Simulation summary

Task: estimate the r²SCAN+rVV10 result for triclinic AuSb2H4F16 (P-1, No. 2).
Answer: me* (DOS) 11 m_0, Nc at room temperature 9.4e+20 cm⁻³, spacing of the two lowest conduction bands in the spin channel of the CBM 2.05 eV, energy of the opposite-spin conduction band minimum above the CBM 1.98 eV, effective mass (holes) 26 m_0 and DOS effective mass m*_DOS (holes) 11 m_0